DFT results

crystal, system, method, remark, C_Q(¹⁷O) [MHz]
underdense amorphous InGaZnO4 of density 5.24 g/cm³, "O atom (bonded to 2 In and 2 Zn; 3.57 Å from the defect) at an O vacancy holding one H (charge -1; as H on metal; the missing O was bonded to 2 In, 1 Ga and 1 Zn; nearest metals Zn at 1.8 Å, Ga at 1.9 Å, In at 2.0 Å, In at 2.6 Å and In at 3.8 Å)", HSE06 on r2SCAN geometries, "such values missed their lab check; a learned potential made the glass; it may ionize in a larger cell; metals trap two of the electrons, and in HSE06 such forms are almost never as stable as charge +1", 1.09